DFT results

According to r2SCAN, MgAg$_{12}$Al$_{6}$ [R-3, no. 148] has a PDOS(E$_{F}$) of silver 4d orbitals per eV per atom of Ag of 0.041 and a PDOS(E$_{F}$) of aluminum 3p orbitals per eV per atom of Al of 0.33.

According to r2SCAN, CaAu$_{3}$Zn$_{2}$ [Cmcm, no. 63] has a nearest-neighbour Au–Zn distance of 2.55 Å and a nearest-neighbour Ca–Au distance of 3.17 Å.

According to r2SCAN, RhIrPt$_{6}$ [P4/mmm, no. 123] has a volume-specific absorption cross-section σ$_{abs}$/V of a small sphere in H₂O (400–700 nm) of 9.1 μm²/μm³ and a volume-specific absorption cross-section σ$_{abs}$/V of a small sphere in H₂O (700–1350 nm) of 1.7 μm²/μm³.

At the r2SCAN level, Y$_{2}$ZnO$_{4}$ [Fd-3m, no. 227] shows a nearest-neighbour Zn–O distance of 2.09 Å and a nearest-neighbour Y–O distance of 2.27 Å.